Simulation summary

An O atom (of a hydroxyl; neighbours Ga at 1.95 Å (which has 4 O), In at 2.31 Å (5 O), In at 2.37 Å (5 O); H at 0.983 Å; 0.98 Å from the defect) at interstitial H (charge +1; as a hydroxyl; nearest metals Ga at 2.4 Å, Ga at 2.6 Å, In at 2.7 Å, In at 2.8 Å and In at 2.8 Å) in amorphous InGaZnO4 (1 eV broadening, energy scale calibrated to ZnO's measured peak) was studied in r2SCAN with half a core hole (remark: such values missed their lab check; a learned potential made the glass), where its onset of the O K-edge absorption (where the cross-section reaches 0.25 Mb) equals 533.48 eV, its centroid of the O K-edge absorption (over 528 to 548 eV) equals 540.17 eV, its peak energy of the O K-edge absorption (1st of 2 peaks) equals 540.0 eV and its peak energy of the O K-edge absorption (2nd of 2 peaks) equals 545.5 eV.